Computed values

crystal & space group & system & method & remark & binding energy of one added Cd atom [eV] \\
\hline
Hg2CdTe2S & Cmc21 & interstitial Cd & r2SCAN+rVV10 & with one Hg atom pushed out of its site, with the framework broken & -0.32 \\